{"compound": "bare Co(0001)", "system": "surface Co atom (bonded to 9 Co, and to C of the adsorbate; level with the adsorbate-free surface's top heavy atom; one of 6 alike) beside reacted GaMe3 (split into CH3Ga (on Co) and 2 × CH3 (on Co)), coverage 1.19 per nm²", "method": "PBEsol ΔSCF on r²SCAN+rVV10 geometries", "remark": "its lab check passed, but had no case like this; other products may be lower; about the mean of a spin-split line", "Co 2p3/2 relative binding energy (substrate line set to zero) [eV]": -0.15}
{"compound": "adsorbate-free (111) surface of CoSi2 with Si/Co/Si as its top three atomic layers", "system": "surface Co atom (bonded to 7 Si, and to Se of the adsorbate; 0.5 Å below the adsorbate-free surface's top heavy atom) beside reacted H2Se (split into HSe (on Co and Si) and H (on Co)), surface coverage 0.91 nm⁻²", "method": "PBEsol ΔSCF on r²SCAN+rVV10 geometries", "remark": "its lab check passed, but had no case like this; other products may be lower", "Co 2p3/2 relative binding energy (substrate line set to zero) [eV]": -0.19}